diffusion of fluorine along a Σ7 (321)[-111] symmetrical tilt grain boundary in face-centered cubic iridium by DFT (PBEsol) (remark: the same calculation in r2SCAN missed its lab check) => relative stability of substitutional F (energy above the lowest-energy F state there) 0.00 eV, relative energy of the substitutional F–vacancy pair on Ir sites, referenced to the most stable F state there 0.54 eV, energy of interstitial F above the most favourable F configuration there 1.18 eV
polar orthorhombic (Pca21) ZrO2 with La on 12.5% of the cation sites and W on 6.25% of the cation sites, stress-free, one quasi-random Zr26La4W2O64 cell, uniform polarization reversal with oxygen crossing the cation planes, through Pbcm by r2SCAN+rVV10 (remark: not checked against measurements) => polarisation switching barrier 141.7 meV per formula unit, energy of the polarization-reversed state with respect to the starting state, for a fixed dopant arrangement -3.7 meV per formula unit, c-axis spontaneous polarization, half the polarization change on switching 73.8 μC/cm²
Ti3AlC(001)/monoclinic HfO2(001)/Ti3AlC(001), added O atom (bonded to 1 Al at 1.86 Å and 2 Hf at 2.02 to 2.20 Å; 1.9 Å into the monoclinic HfO2(001) from the electrode's outer plane) at interstitial O (1.9 Å into the monoclinic HfO2(001) from the electrode's outer plane) in a stack by r2SCAN meta-GGA (remark: one small model of the interface; the stack's own moments are left out) => ground-state atoms-in-molecules (AIM) charge on O -1.53 e, screening charge (electrons gained) on the core-hole atom in bands within roughly 1 eV of EF 0.00
amorphous HfO2 with 6.7 F per nm², ligand transfer F* + BBr3 → Br* + BFBr2, which hands Br to a top Hf atom (originally bonded to 5 F and 1 O), 1.19 nm² cell by r2SCAN+rVV10 (remark: this method missed its lab check on barriers; no saddle was found; one patch of a glass that a learned potential made; the surface is metastable, as it has a lower form) => energy barrier from the adsorbed state 0.87 eV
reaction Cu(hfac)(vtms)(g) + 1/2 N2H4(g) → Cu(s) + Hhfac(g) + vtms(g) + 1/2 NHNH(g), Hhfac: hexafluoroacetylacetone (enol), hfac: hexafluoroacetylacetonate, vtms: vinyltrimethylsilane, SiC5H12 by CCSD(T) with measured sublimation enthalpies => ΔH_298K for the reaction 0.96 eV
amorphous In-Ga-Zn oxide (In:Ga:Zn = 1:2:1), 18 In atoms, defect-free, quenched sample 6 by r2SCAN with semicore states (remark: such values missed their lab check, which had only other elements; a learned potential made the glass) => overall mean magnitude of the ¹¹⁵In NMR quadrupolar coupling C_Q 236 MHz, average magnitude of C_Q(¹¹⁵In) for the 8 In atoms bonded to 5 O 238 MHz, average magnitude of C_Q(¹¹⁵In) for the 9 In atoms bonded to 6 O 238 MHz
IrO2(110)-supported W_6 cluster (bare support), most stable cluster geometry obtained, surface reaction not included by RPBE (remark: the same calculation in r2SCAN+rVV10 missed its lab check; may include a change of the surface itself; a larger cell may hold a lower, longer shape; rests on an intact structure that is metastable against reacting with the surface; the thin slab distorts) => energy per atom above the bulk-metal reference 1.31 eV, per-atom atomisation energy of the adsorbed cluster into gas-phase atoms, leaving the clean slab 6.35 eV, fragmentation energy, N → 4 + 2 atoms, both fragments adsorbed -0.29 eV, fragmentation energy, N → 3 + 3 atoms, both fragments adsorbed 0.80 eV
gas-phase reaction CH2CNCCH → CH2CN + CHC by a collision-limit estimate on ωB97M(2)//PBE0-D3(BJ) with Lindemann falloff (remark: not checked against measurements) => log10 of the upper limit to the rate constant in s⁻¹ at 300 °C in 100 Pa of N2 -14.4